Simulation summary

Q: What does optB88-vdW//rev-vdW-DF2 give for the elementary step MoO(acac)* → MoO* + acac* over the Mo(321) slab (acac: acetylacetonate) (remark: this method puts whole depositions too far uphill)?
A: The surface reaction energy ΔE, each adsorbate in its own cell is 0.18 eV.

Task: estimate the RPBE//rev-vdW-DF2 result for the dissociation of adsorbed CH₃CH₂OH into adsorbed CH₃CH₂O and H on Ru(0001) with 1.9 preadsorbed Cp ligands per nm² (1.59 nm² cell) (remark: not checked against measurements).
Answer: surface reaction energy ΔE, each adsorbate in its own cell -0.52 eV

Q: What does r2SCAN+rVV10//rev-vdW-DF2 give for the reaction cod* → cyclo[CH2CH2CHCHCH2CHCHCH]* + H* on Rh(211) (cod: 1,5-cyclooctadiene) (remark: not checked against measurements; the slab's lower magnetic state isn't used)?
A: The surface reaction energy ΔE, each adsorbate in its own cell is -0.50 eV.

Q: What does r2SCAN+rVV10 give for the reaction Mo(cht)(CO)3 → Mo(cht)(CO)2* + CO (Mo(cht)(CO)3 = tricarbonyl(cycloheptatriene)molybdenum) at a full inhibitor layer of acetic acid (bound by AcOH + OH* → C2H3O2* + H2O; 3.4 per nm²), less one molecule per cell, on a-SiO₂ with a surface OH coverage of 4.1 per nm² (1.45 nm² cell) (remark: not checked against measurements; one patch of a glass that a learned potential made; the slab has a lower form)?
A: The reaction energy from the separated reactants to the separated products is 1.13 eV.

Task: estimate the RPBE//rev-vdW-DF2 result for the reaction NHN* → NH* + N* on Ir(211) (remark: not checked against measurements).
Answer: surface reaction energy ΔE, each adsorbate in its own cell -1.03 eV

Q: What does optB88-vdW//rev-vdW-DF2 give for the reaction CH3CH* → CH3* + CH* on Si-terminated CoSi2(111) (remark: not checked against measurements)?
A: The surface reaction energy ΔE, each adsorbate in its own cell is 0.66 eV.

Task: estimate the r2SCAN+rVV10//rev-vdW-DF2 result for the reaction NiO(dmap)* → NiO* + dmap* on Ni(111) (dmap: 1-dimethylamino-2-propoxide) (remark: this method puts whole depositions too far uphill).
Answer: surface reaction energy ΔE, each adsorbate in its own cell 0.51 eV

Task: estimate the rev-vdW-DF2//r2SCAN+rVV10 result for the reaction benzotriazole → C6H4N3* + H* (by C-H scission) on clean (110) facet of W (1.13 nm² cell) (remark: not checked against measurements).
Answer: ΔE_rxn (separated reactants → adsorbed products) -4.01 eV

Task: estimate the r2SCAN+rVV10//rev-vdW-DF2 result for the fragmentation Ta(CH₃O)₂(NH₃)(a) → Ta(CH₃O)(NH₃)(a) + CH₃O(a) on (101̄1)-oriented ε-TaN with nitrogen termination (remark: this method puts whole depositions too far uphill).
Answer: surface reaction energy ΔE, each adsorbate in its own cell -0.19 eV

Task: estimate the rev-vdW-DF2//r2SCAN+rVV10 result for the reaction [C5H14NSi]* + MoO2Cl2 → Cl* + [C5H14NSi]MoO2Cl* at a full inhibitor layer of (dimethylamino)trimethylsilane (bound by SiMe3(NMe2) → SiC5H14N* + ½ H2; 2.0 per nm²), less one molecule per cell, on clean (0001) facet of Co (1.47 nm² cell) (remark: not checked against measurements; other bonds change too).
Answer: ΔE_rxn (separated reactants → adsorbed products) -2.53 eV

Task: estimate the r2SCAN+rVV10 result for the reaction SiHCl3(g) → SiCl3* + H* (dissociative adsorption) at two neighbouring rebonded atoms at a step's foot (bare Si and bare Si) on clean Si(001)-2×1 with rebonded SB steps (4.73 nm² cell) (remark: not checked against measurements; a structure isn't fully relaxed; the steps were kept buckled, though a level form with spins is lower in some methods).
Answer: E(product) − E(separated reactants) -2.69 eV

Task: estimate the r2SCAN+rVV10//rev-vdW-DF2 result for NiAl(110), Al/Ni-terminated: CN* → C* + N* (remark: not checked against measurements).
Answer: surface reaction energy ΔE, each adsorbate in its own cell 0.13 eV

Q: What does rev-vdW-DF2 give for the reaction Al(iPr-amd)(CH3)* → Al(iPr-amd)* + CH3* on Al-terminated θ-CuAl2(001) (iPr-amd: N,N'-diisopropylacetamidinate) (remark: this method puts whole depositions too far uphill)?
A: The surface reaction energy ΔE, each adsorbate in its own cell is 0.19 eV.

Q: What does r2SCAN+rVV10//rev-vdW-DF2 give for SiH₂Cl(a) → SiH₂(a) + Cl(a) on the Si-terminated (111) face of TiSi₂, Strukturbericht C54 (remark: not checked against measurements)?
A: The surface reaction energy ΔE, each adsorbate in its own cell is -0.04 eV.

Q: What does rev-vdW-DF2//r2SCAN+rVV10 give for the reaction [C4H9S]* + Hf(OiPr)4 → OiPr* + [C4H9S]Hf(OiPr)3* (Hf(OiPr)4 = tetraisopropoxohafnium) at a full inhibitor layer of butanethiol (bound by BuSH → C4H9S* + ½ H2; 6.1 per nm²) on clean (111) facet of Cu (1.48 nm² cell) (remark: not checked against measurements; a product has no bond to the surface, and might desorb; a surface atom is drawn up, over an unknown barrier; the separated products may be too high)?
A: The reaction energy from the separated reactants to the separated products is 4.24 eV.

Task: estimate the r2SCAN+rVV10 result for the reaction BuNH2 → C4H10N* + H* (by N-H scission; BuNH2 = butylamine) on a-HfO₂ with a surface OH coverage of 6.7 per nm² (1.19 nm² cell) (remark: not checked against measurements; one patch of a glass that a learned potential made).
Answer: ΔE_rxn (separated reactants → adsorbed products) -0.37 eV